Computed values

Within r2SCAN+U+rVV10, the (011̄) facet of Ca₂Mo₃O₈ [P1̄] is found to have a surface energy σ of 1.1 J/m^2.

YCu₂ScS₄ [Pm] was studied in DD-r2SCANH with spin-orbit coupling, where its calculated band gap equals 1.9 eV.

Within DFT (r2SCAN), Bi5Ga2O12 [C2/m] is found to have a shear modulus of elasticity of 39 GPa and a modulus of elasticity of 105 GPa.

Na₂MoO₄ [Fd3̄m] was studied in r2SCAN+U+rVV10, where its density equals 3.73 g/cm^3 and its energy above the convex hull of competing phases equals -97 meV/atom. As measured, it has a density of 3.6 g/cm³ (cubic, H1_1 type).

Within DFT (r2SCAN), the (101) facet of Rh₅IrSe₈ [P2/m] is found to have a surface energy σ of 0.3 J/m^2.

Within DFT (r2SCAN), Be₂GaGeSiN₅ [Cmc2₁] is found to have an E_f of -0.9 eV atom⁻¹.

The (112̄0) facet of Al₅Si₄C₄N₅ [P3m1] was studied in r2SCAN+rVV10, where its semi-local DFT electron affinity (EA) equals 3.69 eV and its IE (semilocal DFT) equals 4.50 eV.

Within DFT (r2SCAN), the (010) facet of Sr₈CrSn₇O₂₄ [P1̄] is found to have a surface energy σ of 1.3 J/m^2.

Within DFT (r2SCAN), the (111) facet of full-Heusler Co₂TiGe is found to have a surface energy σ of 2.5 J/m^2.

GdLuO₃ [Pnma] was studied in DFT (r2SCAN), where its largest site-resolved magnetic moment equals 6.85 Bohr magnetons, its magnetization equals 0.00 T and its energy by which FM order is favored over the best competing order equals -1 meV per magnetic atom.

RhIrGa₂ [P4/mmm] was studied in DFT (r2SCAN), where its density equals 13.15 g/cm^3, its energy above the convex hull of competing phases equals 4 meV/atom, its E_coh equals 5.12 eV atom⁻¹ and its total DOS at the Fermi energy equals 0.43 per eV per atom.

Within r2SCANh, CdAl₁₂Sn₅O₂₄ [Pm] is found to have a mean atomic volume of 14 A^3/atom.